First-principles data

free-standing (101) slab of polar orthorhombic (Pca21) ZrO$_2$ with 8 cation layers, polar axis [001], NH occupying surface O sites at a coverage of 3 per 37 Å² on each face | r2SCAN+rVV10 (remark: not checked against measurements; it may have no barrier to the lower form; sensitive to the arrangement of H; only metastable) | vacuum level at the polarization's positive face minus that at its negative face -1.54 eV
initially bare Ir(111), after adsorbing 7.9 O per nm², 0.76 nm² cell | r2SCAN+rVV10 | mean Bader charge before the modification (surface Ir bonded to 1 O of the added atoms) -0.07 e | mean Bader charge after the modification (surface Ir bonded to 1 O of the added atoms) 0.25 e | mean length of the intact back bonds to Ir before the modification (surface Ir bonded to 1 O of the added atoms) 2.699 Å | mean length of the intact back bonds to Ir after the modification (surface Ir bonded to 1 O of the added atoms) 2.714 Å
AlH(N(CH3)2) adsorbed on Al-terminated D023-ZrAl3(110) | r2SCAN+rVV10//rev-vdW-DF2 (remark: the same calculation in rev-vdW-DF2 missed its lab check) | formation energy (against Al(s), CH4(g), NH3(g) and H2(g)) 0.47 eV
amorphous In-Ga-Zn oxide (In:Ga:Zn = 1:1:2), In atom (bonded to 6 O; 3.53 Å from the defect) at an O vacancy with one H 2.1 Å away (charge -1; as H on metal; the missing O was bonded to 2 Ga and 1 Zn; the metals nearest to the vacant site are Ga at 1.4 Å, Ga at 1.4 Å, Zn at 2.1 Å, In at 3.1 Å and Zn at 3.1 Å) | r²SCAN (remark: not checked against measurements; a learned potential made the glass; metals trap two of the electrons, and in HSE06 such forms are almost never as stable as charge +1; without the cell's charged background, about 0.2 eV higher per unit of positive charge; with the core hole its sign may differ) | initial-state In 1s binding-energy shift (relative to its element's mean in the defect-free film) -0.28 eV | initial-state In 1s binding-energy shift (relative to the same atom without the defect) -0.01 eV
Ga$_2$O$_3$ in the amorphous state, metal atom (of those within 4 Å) whose 1s level changes most at interstitial H (charge +1) | r²SCAN (remark: such values missed their lab check; a learned potential made the glass; some sites include a lasting rearrangement of the glass) | size of the quadrupole coupling C_Q of ⁷¹Ga (mean over the 3 sites where it's bonded to 6 O) 10.5 MHz
amorphous SiO$_2$ with a surface OH density of 4.1 nm⁻², band of the rock of CH3 bonded to N (mixed with the antisymmetric deformation of CH3 bonded to N; the highest in wavenumber of 3 such; one mode per cell) at the reacting site before the step O-H* + (O)2Hf(C5H5)(NMe2)* → (O)3Hf(C5H5)* + HNMe2 (earlier: HfCp(NMe2)3 binds at O-H and loses NMe2 as HNMe2, then the grafted group loses NMe2 as HNMe2 to another O-H), computational cell 1.5 nm² in area | rev-vdW-DF2 (remark: not checked against measurements; one small patch, and a learned potential made the glass) | infrared intensity (per cell, field normal to the surface) 0.6 km/mol
FE Hf$_{0.5}$Zr$_{0.5}$O$_2$(001) (Pca2_1) between Si-terminated CoSi$_2$(001) plates with no voltage across them, 8 cation planes thick, ordered alloy, fluorite-type CoSi2 strained to fit the film, abrupt single-domain model, polarization counted from cubic fluorite, with 1/2 O added for each outermost cation at its top interface, polarized toward the top interface | r2SCAN+rVV10 (remark: not checked against measurements; the electrode is strained by up to 5.1%) | out-of-plane zero-field polarization of the structure in the film's middle (counted from cubic fluorite) 51.0 μC/cm² | electric displacement field in the film's middle 49.9 μC/cm² | out-of-plane strain in the film's middle (relative to the bulk at the same in-plane lattice) 0.1 %
fluorinated alpha-Al$_2$O$_3$(0001), 10.2 F/nm², ligand transfer F* + Al(CH3)3 → CH3* + AlF(CH3)2, which hands CH3 to a top Al atom (originally bonded to 2 O and 2 F; already with 2 CH3 in place of as many F), periodic surface cell, 1.37 nm² in area | ωB97M-V//r2SCAN+rVV10 (remark: not checked against measurements; a state may be metastable; the starting surface has a lower form) | reaction energy (from the separated reactants to the separated products, in the surface's lowest form found) 1.15 eV
amorphous In-Zn mixed oxide with a molar In-to-Zn ratio of 2:1, O atom (neighbours Zn at 1.94 Å (which has 4 O), Zn at 1.98 Å (4 O), In at 2.04 Å (5 O); 3.44 Å from the defect) at interstitial H (charge -1; as H on metal; nearest metals Zn at 1.7 Å, In at 1.9 Å, Zn at 2.8 Å, Zn at 3.0 Å and Zn at 3.4 Å) | LAK ΔSCF on r2SCAN geometries (remark: not checked against measurements; a learned potential made the glass; usually not the lowest form at this charge; includes a lasting rearrangement of the glass; without the cell's charged background, about 0.2 eV higher per unit of positive charge) | core-level O 1s binding-energy shift (relative to its element's mean in the defect-free film) -0.10 eV
detachment of acac from SiH in SiHOC(CH$_3$)(CHC(CH$_3$)(O))* on Ru(10-11), with both fragments remaining adsorbed, acac: acetylacetonate | harmonic transition-state theory on r2SCAN+rVV10//rev-vdW-DF2 (remark: the same calculation in rev-vdW-DF2 missed its lab check on barriers) | log10 of the forward rate constant in s⁻¹ (200 °C) 7.3 | log10 of the forward rate constant in s⁻¹ (300 °C) 8.2 | log10 of the forward rate constant in s⁻¹ (400 °C) 8.8
layered Y-doped Pca2₁ HfO$_2$, Y on 6.25% of cation sites filling adjacent cation planes ⊥ b in turn, with compensating vacancies on 1.56% of O sites, no applied stress or strain, modeled with a Hf$_{30}$Y$_2$O$_{63}$ cell | HSE06 (remark: not checked against measurements) | lattice constant a 5.260 Å | lattice constant b 5.050 Å | lattice constant c 5.088 Å
amorphous In-Ga-Zn oxide (In:Ga:Zn = 5:1:6), O atom (bonded to 2 In and 2 Zn at 2.08 to 2.14 Å), defect-free, quenched sample 5 | r²SCAN (remark: such values missed their lab check; a learned potential made the glass) | quadrupole coupling C_Q of ¹⁷O 3.94 MHz | field-gradient asymmetry η 0.38
β-Si$_3$N$_4$(0001) surface with 6.0 NH$_2$/nm² and 6.0 NH/nm², reaction Si-N-H* + AlMe3 → Si-N-AlMe2* + CH4 (next cycle's ligand exchange; following N-H* + SiCl4 → N-SiCl3* + HCl and then N-SiCl3* + NH3 → N-SiCl2(NH2)* + HCl and then N-SiCl2(NH2)* + NH3 → N-SiCl(NH2)2* + HCl and then N-SiCl(NH2)2* + NH3 → N-Si(NH2)3* + HCl; the grafted Si is bonded to one NH of the surface), simulation box cross-sectional area: 1.50 nm2 | HSE06-D3(BJ)//r2SCAN+rVV10 with a CCSD(T) cluster correction (remark: not checked against measurements) | adsorption energy before reaction (negative if bound) -1.61 eV | reaction energy (from the separated reactants to the separated products) -2.16 eV | reaction energy (from the separated reactants to the adsorbed products, before desorption) -2.27 eV | desorption energy of the gaseous product 0.11 eV
C-type dysprosia, Fe interstitial | HSE06 (remark: a lower state may be missing; less sure for a partly filled d or f shell; the host's gap may be too narrow; this method missed its lab check) | transition level above valence band (+3/+2) 1.72 eV | transition level below conduction band (+3/+2) 3.74 eV | transition level above valence band (+2/+1) 3.04 eV | transition level below conduction band (+2/+1) 2.42 eV | transition level above valence band (+1/0) 4.88 eV | transition level below conduction band (+1/0) 0.58 eV
shorted FeCAP made of (001)-oriented Pca21 HfO$_2$ and W(110) electrodes, 8 cation planes thick, bcc W strained to fit the film, abrupt single-domain model, polarization counted from cubic fluorite, with 1/2 N added for each outermost cation at its top interface, polarized away from the top interface | r2SCAN+rVV10 (remark: not checked against measurements; includes any change in the interface's reconstruction) | energy change from the stoichiometric interface (relative to N2 at 0 K, uncorrected) -2.26 eV per N added
calcium and tantalum co-doped o-HfO$_2$ (Pbcn), dopant contents 3.12% Ca and 6.25% Ta of cation sites, fully relaxed Hf$_{29}$Ta$_2$CaO$_{64}$ supercell, one special quasi-random structure | r2SCAN+rVV10 (remark: not checked against measurements) | shortest edge of the pseudocubic cell 4.899 Å | middle edge of the pseudocubic cell 5.206 Å | longest edge of the pseudocubic cell 5.721 Å
reaction MoH(Cp)* → MoH* + (Cp)* on Mo/Si-terminated tetragonal MoSi2(110) | harmonic transition-state theory on r2SCAN+rVV10//rev-vdW-DF2 (remark: the same calculation in rev-vdW-DF2 missed its lab check on barriers; the saddle has no imaginary mode on a rigid slab) | log10 of the forward rate constant in s⁻¹ (200 °C) -18.5 | log10 of the forward rate constant in s⁻¹ (300 °C) -12.8 | log10 of the forward rate constant in s⁻¹ (400 °C) -8.8 | log10 of the backward rate constant in s⁻¹ (300 °C, per site at unit coverages) 8.9
cubic gallium(III) arsenide, Be interstitial migration, path: the lowest for long-range travel, charge +2 | HSE06 (remark: the same calculation in r2SCAN missed its lab check) | lowest principal value of the saddle's elastic dipole less the ground state's orientation average (positive if it expands the crystal) -1.9 eV | middle principal value of the saddle's elastic dipole less the ground state's orientation average (positive if it expands the crystal) -1.8 eV | highest principal value of the saddle's elastic dipole less the ground state's orientation average (positive if it expands the crystal) 2.7 eV
PtAl2 (Fm-3m), Sb on Al's site | r²SCAN | Bader charge of Sb 0.28 e | magnetic moment of Sb 0 μB | relaxation volume 8.1 Å³ | shortest Sb-Pt distance 2.64 Å | shortest Sb-Al distance 3.01 Å
hafnium orthosilicate (No. 141), complex of Al at the Si position and Ti at the Hf position, charge +2, spin 3/2, about C1 symmetry, nucleus: Si with 4 O at 1.60 to 1.66 Å, 3.52 Å from the atom with the most spin | PBEsol on HSE06 geometries (remark: the isotropic part lacks core polarization) | isotropic ²⁹Si hyperfine coupling a 10.1 MHz | axial ²⁹Si hyperfine coupling b (A∥ = a + 2b) -0.23 MHz
TiN(111) capped by a complete O layer occupying the sites the next N layer would take, one O in three bearing H, band of the Mo-Cl stretch of Cl bonded to Mo (mixed with the motion of the slab's own bonds; one mode per cell) at the reacting site after the step O-H* + MoO2Cl2 → O-MoO2Cl* + HCl, computational cell 0.9 nm² in area | rev-vdW-DF2 (remark: an idealized termination; the product may have lower forms) | mean length of the stretching bonds 2.254 Å
gas-phase ion-pair formation e⁻ + TaCl4(hfac) → TaCl3(hfac)⁺ + Cl⁻ + e⁻, hfac: hexafluoroacetylacetonato | B2GP-PLYP-D3(BJ)//ωB97X-D3(BJ) (remark: not checked against measurements) | thermochemical threshold energy at 0 K 7.23 eV
zinc-blende SiGe (F-43m), Zn on Si's site, an ordered alloy, charge 0, spin 1, about C3v symmetry, nucleus: Si with 4 Ge at 2.39 to 2.41 Å, 4.68 Å from the atom with the most spin, mean of 3 alike | HSE06 (remark: probably depends on the cell's size) | net spin on the atom (in its Voronoi cell) 0.017 electrons | net p spin on the atom (in its PAW sphere) 0.008 electrons
interstitial O in amorphous In-Ga-Zn oxide (In:Ga:Zn = 4:1:1), at a site where it rests at charge 0 as a peroxide ion, with O bonded to In at 2.15 Å, In at 2.37 Å, and O bonded to In at 2.15 Å, In at 2.28 Å, In at 2.38 Å | r²SCAN (remark: a learned potential made the glass; not checked against measurements, and a related check on crystals missed; a single hole may be bound too weakly; one site in one model; includes a lasting rearrangement of the glass) | effective correlation energy U -0.20 eV